Simulation summary

r2SCAN meta-GGA run on low-density a-InGaZnO₄ (ρ = 4.75 g/cm³), O atom (bonded to 2 Ga and 1 Zn at 1.83 to 1.99 Å) (the higher in coupling of 2 such), no defects, quench #4 (remark: such values missed their lab check; a learned potential made the glass) finished: quadrupole coupling C_Q of ¹⁷O = 5.17 MHz, field-gradient asymmetry η = 0.82